Simulation summary

crystal & method & remark & Allen-Feldman thermal conductivity at 300 K [W/(m K)] & thermal diffusivity at 300 K [mm²/s] \\
\hline
a-Al0.53Hf0.29Si0.18O1.735 & r2SCAN+rVV10 & a learned potential made the glass; this method failed its lab check; its conductivities tend to be low & 0.907 & 0.387 \\
a-As0.09Se0.06S0.85 & r2SCAN+rVV10 & a learned potential made the glass; this method failed its lab check; its conductivities tend to be low & 0.155 & 0.116 \\
a-Sn0.52Zn0.32W0.16O1.84 & r2SCAN+rVV10 & a learned potential made the glass; this method failed its lab check; its conductivities tend to be low & 0.677 & 0.284 \\
a-Bi0.61Al0.32Ge0.07O1.535 & r2SCAN+rVV10 & a learned potential made the glass; this method failed its lab check; its conductivities tend to be low & 0.516 & 0.252 \\
amorphous La30Zr29Al24Hf17 oxide & r2SCAN+rVV10 & a learned potential made the glass; this method failed its lab check; its conductivities tend to be low & 0.818 & 0.351 \\
a-Sb0.44Te0.56 & r2SCAN+rVV10 & a learned potential made the glass; this method failed its lab check; its conductivities tend to be low & 0.165 & 0.143 \\
a-Si-N-H (36 at.% N and 5 at.% H, balance Si, 2.569 g/cc) & r2SCAN+rVV10 & a learned potential made the glass; this method failed its lab check; its conductivities tend to be low & 0.909 & 0.484 \\
a-Si–N (45 at.% Si and 55 at.% N, 3.016 g/cc) & r2SCAN+rVV10 & a learned potential made the glass; this method failed its lab check; its conductivities tend to be low & 1.44 & 0.690 \\